First-principles data

formula & symmetry & case & method & remark & result \\
\hline
SrIrGe3 & I4mm & - & DFT-r2SCAN & - & V/N 20.3 A^3/atom \\
BaIrGe$_3$ & I4mm, no. 107 & - & DFT-r2SCAN & - & enthalpy of formation -0.56 eV atom⁻¹ \\
K4ZnBeO4 & I222 & temperature: 300 & Boltzmann equation in r2SCAN & - & κ$_l$,avg at T = 300 K (r²SCAN) 1.73 W/m-K \\
Mg$_2$Zr & P4/nmm, no. 129 & - & DFT-r2SCAN & the magnetic order is undecided & net magnetic moment μ 0.04 μ_B/atom \\